Within transition-state theory on HSE06-D3(BJ)//r2SCAN+rVV10, the reaction H2S(g) → SH* + H* (dissociative adsorption) at the two atoms of one dimer (bare Si and bare Si) on 2×1 reconstruction of the clean Si(001) surface (2.36 nm² cell) (remark: r2SCAN+rVV10 missed its lab check on barriers) is found to have a log10 of the rate coefficient in s⁻¹ for crossing the barrier out of the adsorbed state at 400 °C of 11.2, a log10 of the rate coefficient in s⁻¹ for crossing the barrier out of the adsorbed state at 600 °C of 11.5, a log10 of the rate coefficient in s⁻¹ for crossing the barrier out of the adsorbed state at 800 °C of 11.7 and a log10 of the rate coefficient in s⁻¹ for crossing the barrier out of the adsorbed state at 1000 °C of 11.8. Within ωB97M-V/SMD//B3LYP-D4, H2O2-mediated Zr–O bond scission in the ZrO2 model cluster ZrF3-OZr(OH)3 in water without cleavage of the etchant's O–O bond (3 further explicit waters, etchant at 1 mol/L, a path on which the metal first binds the new group) (remark: this method missed its lab check; includes the metal's uptake of water; the metal may hold too few waters; forms with a further bridge, which can be much lower, were left out) is found to have an electronic energy of the third intermediate relative to the separated reactants (with the bond whole and a new group other than water on the metal) of -179.3 kJ/mol, an electronic energy of the fourth transition state relative to the separated reactants (2 H transfers) of -128.2 kJ/mol, an electronic energy of the fourth intermediate relative to the separated reactants (with the bond whole and a new group other than water on the metal) of -141.7 kJ/mol, an electronic energy of the 5th TS (Zr-O bond breaks) minus the sum of the electronic energies of the isolated reactants of -123.5 kJ mol⁻¹ and an electronic energy ΔE of the product complex referenced to the free reactants of -158.1 kJ mol⁻¹. Within r2SCAN-D4//ωB97X-D3(BJ), the gas-phase dissociative electron attachment e⁻ + TiCl3(StBu) → TiCl3 + StBu⁻ (remark: not checked against measurements) is found to have a thermochemical reaction threshold ΔE(0 K) of 1.03 eV. the elementary step *PO → *O + *P on the Al/Rh-terminated (110) surface of RhAl was studied in harmonic transition-state theory on RPBE//rev-vdW-DF2, where its log10(k_1/s⁻¹), forward step, T = 200 °C equals 5.5, its log10(k_1/s⁻¹), forward step, T = 300 °C equals 6.8, its log10(k_1/s⁻¹), forward step, T = 400 °C equals 7.7 and its log10 of the backward rate constant in site⁻¹ s⁻¹ at 300 °C and unit coverages equals 7.6.